| compound | symmetry | system | method | remark | surface energy [J/m2] | experimental value |
|---|---|---|---|---|---|---|
| B1 InP (100) | - | - | r2SCAN | - | 0.48 | InP (F-43m): surface energy 0.86 J/m² ((110) face, fracture surface energy) |
| Zr12Tl3Sn | Pmmm | (013) surface | r2SCAN | - | 1.69 | - |
| N | P42/mnm | (100) surface | r2SCAN+rVV10 | - | 0.05 | - |
| monoclinic O8 Sc2 V3 (100) | C2/m, no. 12 | - | r2SCAN | - | 1.02 | - |
| tetragonal Ga2 Sn1 Te1 (116) | I-42d, no. 122 | - | r2SCAN+rVV10 | - | 0.65 | - |
| triclinic Mo4 Nd2 O15 (100) | P-1, no. 2 | - | r2SCAN | perhaps lowered by a distortion | 0.44 | - |
| cubic Ti1 V4 W1 (331) | F-43m, no. 216 | - | r2SCAN | - | 2.85 | - |
| monoclinic Mo2 O8 Sn1 (010) | P2/c, no. 13 | - | r2SCAN | - | 0.23 | - |
| tetragonal Cu1 Sb2 Y1 (201) | P4/nmm, no. 129 | - | PBEsol | - | 0.96 | - |
| tetragonal Ag1 O4 Ru1 (105) | I4_1/a, no. 88 | - | r2SCAN | - | 0.40 | - |
| orthorhombic La1 Pt1 Si2 (131) | Cmcm, no. 63 | - | r2SCAN | - | 1.26 | - |
| ScCo | Pm-3m | (111) surface | r2SCAN | - | 2.03 | - |